formula & symmetry & method & lowest optical phonon frequency at Γ (imaginary shown as negative) [1/cm] \\
\hline
GeAl2S4 & C2/m & PET-MAD-S 1.6 (machine-learned potential) & -68.11 \\
cubic Hf$_{2}$Co$_{6}$B & Fm$\bar{3}$m, cubic & MACE-MPA-0 (machine-learned potential) & 76.99 \\
monoclinic Ag$_{2}$MgSiSeTe$_{3}$ & Cm, monoclinic & DFT-PBEsol & 31.03 \\
Ti5Cu3Ga2 & P3m1 & PET-OMat-S (machine-learned potential) & 33.41 \\
tetragonal Rh$_{3}$Ni$_{5}$ & I$\bar{4}$m2, tetragonal & PET-OMat-S (machine-learned potential) & 124.1 \\
tetragonal YBiO$_{4}$ & I4$_{1}$/amd, tetragonal & MACE-MPA-0 (machine-learned potential) & 10.40 \\
orthorhombic Au$_{3}$Cu$_{3}$Sn$_{2}$ & Pmmm, orthorhombic & DFT-PBEsol & 36.16 \\
tetragonal Fe$_{5}$PbAl$_{4}$ & P4/mmm, tetragonal & SevenNet-l3i5 (machine-learned potential) & 46.20 \\